| Crystal | Case | Theory | Remark | Log10 of the reaction probability per collision from the gas (300 °C, if the layer doesn't block it) |
|---|---|---|---|---|
| surface reaction Mo((CH3)3CN)2(N(CH3)2)2* -> Mo((CH3)3CN)2(N(CH3)2)* + N(CH3)2* on CO/Mo(110) at 9.1 CO per nm² | 1.75 nm² surface supercell | harmonic transition-state theory on RPBE//rev-vdW-DF2 | any barrier to entering the layer is left out; may be too fast, as any rise to the separated fragments isn't counted | -26.3 |
| the reaction Ru(cymene)(chd)* → Ru(chd)* + cymene* on Ru(0001) precovered with 5.7 NH per nm² | 1.59 nm² cell, chd: 1,3-cyclohexadiene, cymene: p-cymene | harmonic transition-state theory on rev-vdW-DF2 | this method missed its lab check on clean surfaces' barriers; the path may rise further; any barrier to entering the layer is left out; only an estimate, as no saddle converged; may be too fast, as any rise to the separated fragments isn't counted | -6.2 |
| SiH3CH3* → SiH2CH3* + H* on Si-terminated C54-TiSi2(111) with preadsorbed C6H6 at 1.7 nm⁻² | 1.82 nm² surface supercell | harmonic transition-state theory on rev-vdW-DF2 | this method missed its lab check on clean surfaces' barriers; any barrier to entering the layer is left out | -0.6 |
| reaction RhCp(CO)2* → Rh(CO)2* + (Cp)* on Rh(211) precovered with 11.2 H per nm² | 1.78 nm² surface supercell | harmonic transition-state theory on RPBE//rev-vdW-DF2 | only an estimate, as no saddle converged; may be too fast, as any rise to the separated fragments isn't counted | -0.1 |